Simulation summary

wet-etch step in which H₃PO₄ in water breaks the Si-O bond of the SiO₂ cluster model Si(OSiH₃)(OH)₂-OSiH₃, associative pathway, 6 additional explicit waters, etchant concentration 1 mol/L
functional: r2SCAN-D4/SMD//B3LYP-D4
remark: this method missed its lab check
Gibbs energy barrier at 25 °C (largest rise from the reactants or any minimum reached first): 66.3 kJ/mol
log10 of the Eyring rate per bond in s⁻¹ (25 °C, 1 mol/L of etchant): 1.2

aqueous cleavage of the Si-O bond of Si(C(CH3)3)(CH3)2-OSiH3 (a cluster model of a silylated oxide or low-k film) by water (helped by H3PO4), microsolvated by 3 additional H2O, c(etchant) = 1 mol/L, direct path without an adduct
functional: r2SCAN-D4/SMD//B3LYP-D4
remark: this method missed its lab check
Gibbs energy barrier at 25 °C (largest rise from the reactants or any minimum reached first): 124.0 kJ/mol
log10 of the Eyring rate per bond in s⁻¹ (25 °C, 1 mol/L of etchant): -8.9

the aqueous oxidation of the Al-As bond of AlCl2(H2O)-AsH2 (a cluster model of AlAs) by H2O2, 3 further explicit waters, etchant at 1 mol/L, an alternative to the lowest path found, multistep oxidation
functional: r2SCAN-D4/SMD//B3LYP-D4
remark: this method missed its lab check; the metal has fewer neighbors than in many solids, so may react far more easily than its film; the metal may hold too few waters; ωB97M-V's barriers on metals are below measured ones
Gibbs energy barrier at 25 °C (largest rise from the reactants or any minimum reached first): 13.5 kJ/mol

aqueous reaction in which the HO₂⁻ anion oxidizes the gallium–phosphorus bond of the GaP model cluster Ga(OH)₂(H₂O)-PH₂, 3 extra explicit H2O, [etchant] = 1 M, multistep oxidation, not the lowest path found
functional: PBE0-D3(BJ)/SMD//B3LYP-D4
remark: this method missed its lab check; the metal has fewer neighbors than in many solids, so may react far more easily than its film; the metal may hold too few waters; ωB97M-V's barriers on metals are below measured ones
Gibbs energy barrier at 25 °C (largest rise from the reactants or any minimum reached first): 104.3 kJ/mol

the aqueous cleavage of the Si-O bond of Si(OSiH3)(OH)2-OH (a cluster model of SiO2) by HF2⁻ with NH4⁺, 3 further explicit waters, etchant at 1 mol/L, its parts already together, associative path
functional: ωB97M-V/SMD//B3LYP-D4
remark: this method missed its lab check
Gibbs energy barrier at 25 °C (largest rise from the reactants or any minimum reached first): 46.2 kJ/mol
log10 of the Eyring rate per bond in s⁻¹ (25 °C, 1 mol/L of preassociated etchant): 4.7

aqueous cleavage of the Ge-Si bond of Ge(OH)-Si at a corner of a ten-atom cage cut from silicon and capped with H, as on a (111) face, with Si elsewhere (a cluster model of SiGe) by HF, 1 M etchant, 3 more waters treated explicitly, direct channel with no intermediate adduct, distinct from the lowest-lying path found
functional: LC-ωPBE-D3(BJ)/SMD//B3LYP-D4
remark: this method missed its lab check; rough, as a constrained structure stands in for a saddle; ωB97M-V's barriers for Ge and SiGe are far above those from measured etch rates
Gibbs energy barrier at 25 °C (largest rise from the reactants or any minimum reached first): 173.4 kJ/mol

the aqueous cleavage of the Si-N bond of Si(NH2)2(OH)-NH2 (a cluster model of silicon nitride) by H3PO4 with H3O⁺, 3 further explicit waters, etchant at 1 mol/L, its parts already together, associative path
functional: LC-ωPBE-D3(BJ)/SMD//B3LYP-D4
remark: this method missed its lab check; ωB97M-V's Si-N barriers are far below those from measured etch rates
Gibbs energy barrier at 25 °C (largest rise from the reactants or any minimum reached first): 48.1 kJ/mol
log10 of the Eyring rate per bond in s⁻¹ (25 °C, 1 mol/L of preassociated etchant): 4.4

Si–N bond cleavage in Si(NHSiH₃)(NH₂)₂-NHSiH₃ (a silicon nitride cluster model) by HF₂⁻ with NH₄⁺ in aqueous solution, 3 extra explicit H2O, [preassociated etchant] = 1 M, associative mechanism
functional: LC-ωPBE-D3(BJ)/SMD//B3LYP-D4
remark: this method missed its lab check; probably overstates the barrier, as another protonated group would leave first; ωB97M-V's Si-N barriers are far below those from measured etch rates
Gibbs energy barrier at 25 °C (largest rise from the reactants or any minimum reached first): 50.8 kJ/mol
log10 of the Eyring rate per bond in s⁻¹ (25 °C, 1 mol/L of preassociated etchant): 3.9

Ta–O bond cleavage in TaO(OH)₂-OTaO(OH)₂ (a cluster model of Ta₂O₅) by F⁻ in aqueous solution, 1 M etchant, 4 more waters treated explicitly, bond from the metal to the incoming group forms first
functional: ωB97M-V/SMD//B3LYP-D4
remark: this method missed its lab check; the metal has fewer neighbors than in many solids, so may react far more easily than its film; the metal may hold too few waters; ωB97M-V's barriers on metals are below measured ones; forms with a further bridge, which can be much lower, were left out
Gibbs energy barrier at 25 °C (largest rise from the reactants or any minimum reached first): 58.7 kJ/mol
log10 of the Eyring rate per bond in s⁻¹ (25 °C, 1 mol/L of etchant): 2.5

reaction SiH₂(SiH₃)-SiH₃ + HF (Si-Si cleavage, aqueous, Si cluster model), associative path, 1 extra explicit water, 1 M etchant
functional: LC-ωPBE-D3(BJ)/SMD//B3LYP-D4
remark: this method missed its lab check
Gibbs energy barrier at 25 °C (largest rise from the reactants or any minimum reached first): 162.5 kJ/mol
log10 of the Eyring rate per bond in s⁻¹ (25 °C, 1 mol/L of etchant): -15.7

breaking of the Si-N bond by F⁻(aq) in silicon nitride modeled as the cluster Si(OH)₃-NHSiH₃, associative pathway, 4 additional explicit waters, etchant concentration 1 mol/L
functional: ωB97M-V/SMD//B3LYP-D4
remark: this method missed its lab check; ωB97M-V's Si-N barriers are far below those from measured etch rates
Gibbs energy barrier at 25 °C (largest rise from the reactants or any minimum reached first): 58.8 kJ/mol
log10 of the Eyring rate per bond in s⁻¹ (25 °C, 1 mol/L of etchant): 2.5
log10 of the second-order Eyring rate constant per bond in L mol⁻¹ s⁻¹ (25 °C, dilute limit): 2.5

Si–Si cleavage step in silicon wet etching by aqueous HF with H₃O⁺ (cluster model SiH(OH)₂-SiH₃), 3 extra explicit H2O, [preassociated etchant] = 1 M, associative mechanism
functional: DLPNO-CCSD(T)/CBS//B3LYP-D4 plus ωB97M-V/SMD solvation
remark: this method missed its lab check
Gibbs energy barrier at 25 °C (largest rise from the reactants or any minimum reached first): 106.3 kJ/mol
log10 of the Eyring rate per bond in s⁻¹ (25 °C, 1 mol/L of preassociated etchant): -5.8

cleavage of B-O in BF₂-OSi(OH)₃ (cluster model for borosilicate glass) by HF alongside H₃PO₄, in water, 3 extra explicit H2O, [preassociated etchant] = 1 M, associative mechanism
functional: ωB97M-V/SMD//B3LYP-D4
remark: this method missed its lab check; rough, as its top isn't a saddle
Gibbs energy barrier at 25 °C (largest rise from the reactants or any minimum reached first): 81.7 kJ/mol
log10 of the Eyring rate per bond in s⁻¹ (25 °C, 1 mol/L of preassociated etchant): -1.5

aqueous reaction in which the HO₂⁻ anion oxidizes the germanium–silicon bond of the SiGe model cluster GeH₂F-SiH₃, 3 extra explicit H2O, [etchant] = 1 M, multistep oxidation, not the lowest path found
functional: DLPNO-CCSD(T)/CBS//B3LYP-D4 plus ωB97M-V/SMD solvation
remark: this method missed its lab check; rough, as a constrained structure stands in for a saddle; the vibrations don't confirm a saddle; ωB97M-V's barriers for Ge and SiGe are far above those from measured etch rates
Gibbs energy barrier at 25 °C (largest rise from the reactants or any minimum reached first): 34.9 kJ/mol

aqueous oxidation of the Si-As bond of SiF3-AsH2 (a cluster model of arsenic-doped silicon) by peracetic acid, 3 extra explicit H2O, [etchant] = 1 M, multistep oxidation, not the lowest path found
functional: ωB97M-V/C-PCM//B3LYP-D4
remark: this method missed its lab check; rough, as a constrained structure stands in for a saddle
Gibbs energy barrier at 25 °C (largest rise from the reactants or any minimum reached first): 78.3 kJ/mol

O-O-bond-conserving cleavage of the Si-N bond of Si(NHSiH₃)₂(OH)-NHSiH₃ by H₂O₂ in water (cluster model of silicon nitride), 3 additional explicit H₂O, etchant at 1 mol L⁻¹, alternative pathway (associative) rather than the lowest found
functional: PBE0-D3(BJ)/SMD//B3LYP-D4
remark: this method missed its lab check; ωB97M-V's Si-N barriers are far below those from measured etch rates
Gibbs energy barrier at 25 °C (largest rise from the reactants or any minimum reached first): 95.3 kJ/mol

aqueous H₂O₂ oxidation of the Si-H bond of SiH₂(NH₂)-H, a model cluster for H-rich nitride or polysilazane, 3 extra explicit H2O, [etchant] = 1 M, multistep oxidation pathway
functional: r2SCAN-D4/SMD//B3LYP-D4
remark: this method missed its lab check; probably overstates the barrier, as another protonated group would leave first
Gibbs energy barrier at 25 °C (largest rise from the reactants or any minimum reached first): 74.2 kJ/mol
log10 of the Eyring rate per bond in s⁻¹ (25 °C, 1 mol/L of etchant): -0.2

H₃O⁺-mediated acid hydrolysis of GeH₃-H at the germanium–hydrogen bond in aqueous media, microsolvated by 3 additional H2O, c(etchant) = 1 mol/L, direct path without an adduct
functional: LC-ωPBE-D3(BJ)/SMD//B3LYP-D4
remark: this method missed its lab check; ωB97M-V's barriers for Ge and SiGe are far above those from measured etch rates
Gibbs energy barrier at 25 °C (largest rise from the reactants or any minimum reached first): 150.4 kJ/mol
log10 of the Eyring rate per bond in s⁻¹ (25 °C, 1 mol/L of etchant): -13.5

Ti-N bond rupture in aqueous solution for the cluster TiF₃-NH₂ (model of the oxidized Ti nitride surface) attacked by HO₂⁻ with its O-O bond left intact, 3 addl. explicit H2O, 1 M etchant, alt. path (not lowest found), ligand association at the metal first
functional: PBE0-D3(BJ)/SMD//B3LYP-D4
remark: this method missed its lab check; the metal has fewer neighbors than in many solids, so may react far more easily than its film; the metal may hold too few waters; ωB97M-V's barriers on metals are below measured ones
Gibbs energy barrier at 25 °C (largest rise from the reactants or any minimum reached first): 37.4 kJ/mol

aqueous scission of the niobium–oxygen bond in NbO(OH)₂-ONbO(OH)₂ (a molecular model for Nb₂O₅) by HF in the presence of H₃O⁺, 3 additional explicit water molecules, 1 M preassociated etchant, incoming ligand binds to the metal first
functional: ωB97M-V/C-PCM//B3LYP-D4
remark: this method missed its lab check; the metal has fewer neighbors than in many solids, so may react far more easily than its film; the metal may hold too few waters; ωB97M-V's barriers on metals are below measured ones; forms with a further bridge, which can be much lower, were left out
Gibbs energy barrier at 25 °C (largest rise from the reactants or any minimum reached first): 41.1 kJ/mol
log10 of the Eyring rate per bond in s⁻¹ (25 °C, 1 mol/L of preassociated etchant): 5.6

aqueous cleavage of the Si-O bond of Si(OH)2-O in the ring Si(OH)2O(SiH2O)4 (a cluster model of SiO2) by OH⁻ with N(CH3)4⁺, 3 extra explicit H2O, [preassociated etchant] = 1 M, associative mechanism
functional: ωB97M-V/C-PCM//B3LYP-D4
remark: this method missed its lab check
Gibbs energy barrier at 25 °C (largest rise from the reactants or any minimum reached first): 51.7 kJ/mol
log10 of the Eyring rate per bond in s⁻¹ (25 °C, 1 mol/L of preassociated etchant): 3.7

aqueous oxidation of the Si-P bond of SiH2(OH)-PH2 (a cluster model of phosphorus-doped silicon) by H2O2 with HCl, +3 explicit H2O, [preassociated etchant] = 1 M, stepwise oxidation
functional: PBE0-D3(BJ)/SMD//B3LYP-D4
remark: this method missed its lab check
Gibbs energy barrier at 25 °C (largest rise from the reactants or any minimum reached first): 82.2 kJ/mol
log10 of the Eyring rate per bond in s⁻¹ (25 °C, 1 mol/L of preassociated etchant): -1.6

the aqueous cleavage of the Ge-Si bond of Ge(SiH3)(OH)2-SiH3 (a cluster model of SiGe) by water, no further explicit waters, etchant at 1 mol/L, direct path with no adduct
functional: ωB97M-V/C-PCM//B3LYP-D4
remark: this method missed its lab check; ωB97M-V's barriers for Ge and SiGe are far above those from measured etch rates
Gibbs energy barrier at 25 °C (largest rise from the reactants or any minimum reached first): 183.7 kJ/mol
log10 of the Eyring rate per bond in s⁻¹ (25 °C, in pure water): -19.4

aqueous scission of the silicon–oxygen bond in Si(OH)₃-OSi(OH)₃ (a molecular model for SiO₂) by H₃PO₄ in the presence of H₃O⁺, with 3 extra waters treated explicitly, 1 mol L⁻¹ preassembled etchant, via an associative path other than the lowest path identified
functional: ωB97M-V/C-PCM//B3LYP-D4
remark: this method missed its lab check
Gibbs energy barrier at 25 °C (largest rise from the reactants or any minimum reached first): 77.6 kJ/mol

low-k OSG Si-O scission by HF with HCl (aqueous, cluster model Si(CH₃)(OH)₂-OSi(OH)₃), 3 extra explicit H2O, [preassociated etchant] = 1 M, associative mechanism
functional: PBE0-D3(BJ)/SMD//B3LYP-D4
remark: this method missed its lab check
Gibbs energy barrier at 25 °C (largest rise from the reactants or any minimum reached first): 47.1 kJ/mol
log10 of the Eyring rate per bond in s⁻¹ (25 °C, 1 mol/L of preassociated etchant): 4.5

aq. ClO⁻ oxidation of Si(SiH₃)(OH)₂-SiH₃ (Si-Si bond, Si cluster model), 3 additional explicit water molecules, 1 M etchant, single-step oxidation
functional: DLPNO-CCSD(T)/CBS//B3LYP-D4 plus ωB97M-V/SMD solvation
remark: this method missed its lab check; only the oxidant's O transfer was searched, and its Cl transfer may be much faster
Gibbs energy barrier at 25 °C (largest rise from the reactants or any minimum reached first): 44.5 kJ/mol
log10 of the Eyring rate per bond in s⁻¹ (25 °C, 1 mol/L of etchant): 5.0

reaction of the OH⁻ anion with Si(OSiH₃)(OH)₂–OSiH₃ (model compound for SiO₂) that cleaves the Si–O linkage in water, associative pathway, 4 additional explicit waters, etchant concentration 1 mol/L
functional: LC-ωPBE-D3(BJ)/SMD//B3LYP-D4
remark: this method missed its lab check
Gibbs energy barrier at 25 °C (largest rise from the reactants or any minimum reached first): 69.9 kJ/mol
log10 of the Eyring rate per bond in s⁻¹ (25 °C, 1 mol/L of etchant): 0.6

Ge–Sn bond oxidation by peracetic acid in water (Ge(OH)₃–SnH₃ cluster model of GeSn), 3 extra explicit H2O, [etchant] = 1 M, multistep oxidation pathway
functional: r2SCAN-D4/SMD//B3LYP-D4
remark: this method missed its lab check
Gibbs energy barrier at 25 °C (largest rise from the reactants or any minimum reached first): 69.1 kJ/mol
log10 of the Eyring rate per bond in s⁻¹ (25 °C, 1 mol/L of etchant): 0.7

H₃O⁺-assisted Si–O bond cleavage by H₃PO₄ in the low-k organosilicate cluster model Si(CH₃)(OH)₂-OSiH₃ in aqueous solution, 3 extra explicit H2O, preassociated etchant at 1 mol/L, alternative to the lowest path found, direct route, no adduct
functional: r2SCAN-D4/SMD//B3LYP-D4
remark: this method missed its lab check
Gibbs energy barrier at 25 °C (largest rise from the reactants or any minimum reached first): 74.3 kJ/mol

NH₃-facilitated water attack on cluster-modeled SiO₂ (Si(OSiH₃)₃-OH) with Si-O bond rupture in an aqueous medium, 3 additional explicit H₂O, etchant at 1 mol L⁻¹, alternative pathway (associative) rather than the lowest found
functional: ωB97M-V/C-PCM//B3LYP-D4
remark: this method missed its lab check
Gibbs energy barrier at 25 °C (largest rise from the reactants or any minimum reached first): 65.9 kJ/mol

Si-O bond-breaking step in wet etching of SiO₂ (modeled by the Si(OSiH₃)₂(OH)-OH cluster) by liquid water, microsolvated by 3 additional waters, in pure water, associative channel
functional: r2SCAN-D4/SMD//B3LYP-D4
remark: this method missed its lab check
Gibbs energy barrier at 25 °C (largest rise from the reactants or any minimum reached first): 77.5 kJ/mol
log10 of the Eyring rate per bond in s⁻¹ (25 °C, in pure water): -0.8

Si–Ge oxidation by H₂O₂(aq) in SiGe modeled as the Si(OH)₂F-GeH₃ cluster, 3 extra explicit H2O, [etchant] = 1 M, multistep oxidation pathway
functional: PBE0-D3(BJ)/SMD//B3LYP-D4
remark: this method missed its lab check; ωB97M-V's barriers for Ge and SiGe are far above those from measured etch rates
Gibbs energy barrier at 25 °C (largest rise from the reactants or any minimum reached first): 68.8 kJ/mol
log10 of the Eyring rate per bond in s⁻¹ (25 °C, 1 mol/L of etchant): 0.7